DFT results

LDA predicts that MoTaS4 (P-6m2) (-1.5% uniaxial strain along [0001]) has a V/N of 17 Å³ per atom.